Task: estimate the r²SCAN result for Co₆Rh₄PtIr (P1).
Answer: mean Pt–neighbor distance (12 nearest neighbors) 2.630 Å

Q: What does PBE give for Fe2PdPt5 (Fmmm)?
A: The mean Pt–neighbor distance (12 nearest neighbors) is 2.762 Å.